Computed values

Fm-3m LaMg3(100) on P63/mmc BN(0001), fit 2 | r²SCAN+rVV10 (remark: this method failed a lab check: work of separation) | work of separation: 0.307 J/m²
cubic silicon(100) with a tetragonal silver aluminum sulfide (110) overlayer, coincidence cell 4 | r²SCAN+rVV10 | work of separation: 1.05 J/m² | shortest distance across: 2.19 Å | interface dipole: 0.379 eV
tetragonal magnesium fluoride (110) with a rhombohedral calcium cyanamide (01-12) overlayer | r²SCAN+rVV10 | work of separation: 0.732 J/m² | shortest distance across: 2.18 Å | interface dipole: -0.771 eV
tetragonal copper indium diselenide (101) with a cubic rubidium iodide (110) overlayer | r²SCAN+rVV10 | work of separation: 0.437 J/m² | shortest distance across: 2.91 Å | interface dipole: -1.55 eV
orthorhombic scandium aluminate (110) with a titanium disilicide (010) [Fddd] overlayer | r²SCAN+rVV10 (remark: this method failed a lab check: work of separation) | work of separation: 1.94 J/m²
hexagonal magnesium(0001) with a cubic YPt3(111) overlayer | r²SCAN+rVV10 | work of separation: 2.84 J/m² | shortest distance across: 2.54 Å | contact potential: 0.479 eV
rhombohedral GST124(0001) with a rhombohedral antimony telluride (0001) overlayer | r²SCAN+rVV10 | work of separation: 0.339 J/m² | shortest distance across: 3.90 Å | interface dipole: 0.00723 eV
orthorhombic Nb2B3(010) with a bct indium(101) overlayer, coincidence cell 4 | r²SCAN+rVV10 | work of separation: 3.07 J/m² | shortest distance across: 2.82 Å | contact potential: -0.154 eV